Simulation summary

| Crystal | Space group | Case | measured | Functional | Remark | Result |
|---|---|---|---|---|---|---|
| Ti4SnN2O | P-6m2, hexagonal | neutral titanium vacancy (V_Ti) (3-fold site), periodic cell with 32 atoms | - | DFT (PBEsol) | - | density of states N(E) averaged over approximately E_F ± 0.4 eV 0.481 states/eV per atom |
| Yb3Cu4Si4 | C2/m, monoclinic | aluminum at the silicon position (Al_Si) (6-fold site), on 1 of 12 sublattice sites | - | MACE-MPA-0 (machine-learned potential) | - | energy of substitution 0.3 eV |
| Sc2RuSn | - | (110) film, ~9 Å thick, indexed on the ordered crystal's axes, outermost Ru replaced by Rh | - | hybrid DFT (HSE06) | - | theoretical bandgap 0.0 eV |
| CaCu2O3 | Pmmn, orthorhombic | rhodium at the copper position (Rh_Cu), x_Rh = 12.5% | - | LDA+U | - | density of states N(E) averaged over approximately E_F ± 0.4 eV 0.456 states/eV per atom |
| HfPdZn4 (101) surface | P4/mmm, tetragonal | 11.5 Å slab | - | r²SCAN+SOC | - | work function Φ 4.2 eV |
| LiCuAg2Cl4 | I-42m, tetragonal | - | - | WC | doubtful: it includes the strain energy of another functional's geometry | mixing energy relative to LiAg3Cl4 and LiCu3Cl4 in the I-42m structure 4.025 meV per atom |
| LaPd4Ag2 | I4/mmm | Cu substituting for Ag, 1 in 8 | - | MACE-MPA-0 (machine-learned potential) | - | energy of substitution 0.0 eV |
| AlN (110) surface | P4_2/mnm, tetragonal | 16.8 Å slab | AlN (phase not stated): electron affinity = 1.9 eV (clean surface, approximate) | HLE17 | - | electron affinity (EA) 3.6 eV |
| Sc4Rh5In | P4/mmm, tetragonal | neutral antisite scandium on the rhodium sublattice (Sc_Rh) (next to 8 Sc), pure-element reservoirs, 40-atom supercell | - | DFT (PBEsol) | - | energy of formation 2.9 eV |
| CdZn3Se2Te2 | Cm | - | - | hybrid DFT (HSE06) | - | theoretical E_g (direct) 1.500 eV |
| Au3InSb2 (100) surface | I4/mmm, tetragonal | 5.9 Å slab | - | DFT (LDA) | doubtful | density of states N(E) averaged over approximately E_F ± 0.2 eV 0.542 states/eV per atom |
| NiCuAl3 | P3m1, trigonal | neutral nickel vacancy (V_Ni), periodic cell with 30 atoms | - | SCAN+rVV10 | - | density of states N(E) averaged over approximately E_F ± 0.4 eV 0.210 states/eV per atom |